Calculated properties

bare Cu(111), ordered monolayer of the phosphonic acid C10H6F17O3P (R-PO(OH)2 → RPO3H* + ½ H2, R = 1H,1H,2H,2H-perfluorodecyl), 3.04 molecules per nm², 1 per cell
functional: r2SCAN+rVV10 on rev-vdW-DF2 geometries
remark: not checked against measurements
reaction energy per molecule (from the uncoated surface and the gas, negative if favourable): -2.27 eV
work function of the uncoated surface: 4.94 eV